Formula  Space group  Theory  Formation energy [eV/atom]
CaPd3P  Aea2  DFT-r2SCAN  -0.85